Within DFT (r2SCAN), MoHfCa₃O₇ (#107) is found to have a volume of 13.2 Å³ per atom.
Within SOGGA, Al₃Sc₂BN₆ (#146) is found to have a hole mass (harmonic mean over directions) of 3.106 m_e.
Sn₂TiIn₃O₆ (#12) (C2/m ordered phase, 67% dissimilar pairs) was studied in hybrid DFT (HSE06), where its magnetic moment equals 0.09 μB per atom.
Within DFT (PBEsol), CaGeS₂O₈ (#166) is found to have a formation energy of -1.73 eV per atom.
Within hybrid DFT (HSE06), Al₂In₃P₂Sb₃ (#160) is found to have a calculated smallest direct gap of 0.321 eV.
Within DFT (PBEsol), FeSc₂Mg (#123) is found to have a lowest optical phonon at the zone centre (negative if imaginary) of 126.2 cm⁻¹.
Co2Ir3Al4 (Pmmm) was studied in mBEEF, where its magnetic moment equals 0.48 μB per atom.
α-Fe2O3 (R-3c) (at 5 GPa) was studied in DFT (PBEsol), where its density of states within about 0.2 eV of the Fermi level equals 0.771 states/eV per atom, its spin polarisation near the Fermi level equals -99.21 % and its largest spin moment on one atom equals 0.935 μB. Experimentally, Fe2O3 (α, corundum, R-3c) at ambient pressure has an ordered moment of 5 μB (for Fe).